{"compound": "BaSbO2Cl", "space_group": "Cmcm, No. 63", "system": "Ba_{Sb} defect", "method": "r2SCAN with HSE06 band edges", "remark": "further charges may be stable", "number of unpaired electrons (q = 0)": 1, "number of unpaired electrons (q = -1)": 0.00}
{"compound": "CsSbF6", "space_group": "R-3, No. 148", "system": "Si_{Sb} defect", "method": "r2SCAN with HSE06 band edges", "number of unpaired electrons (q = +1)": 0.00, "number of unpaired electrons (q = 0)": 1, "number of unpaired electrons (q = -1)": 0.00}